Calculated properties

When an O atom (bonded to 2 Ga and 1 Zn; 3.22 Å from the defect) at interstitial H (charge +1; as a hydroxyl; nearest metals In at 2.6 Å, In at 2.6 Å, Zn at 3.7 Å, Zn at 3.7 Å and Zn at 3.8 Å) in reduced-density amorphous InGaZnO4 (ρ = 4.75 g cm⁻³) is calculated with r2SCAN (remark: not checked against measurements; a learned potential made the glass; without the cell's charged background, about 0.2 eV higher per unit of positive charge; with the core hole its sign may differ), the initial-state O 1s core-level shift (CLS) from the mean O binding energy in the defect-free film is -0.26 eV and the O 1s binding energy shift without final-state effects, relative to the same atom in the absence of the defect is 0.01 eV. When C substituting for O (CO) in low quartz (SiO2) (charge +2, atom: Si with 3 O at 1.57 to 1.78 Å and 1 C at 1.93 Å, part of the defect) is calculated with PBEsol ΔSCF on r2SCAN geometries (remark: such values missed their lab check; the frozen core may make Si's shifts 10 to 20% too large), the Si 2p core-level shift (CLS) referenced to the ideal bulk crystal is 2.18 eV.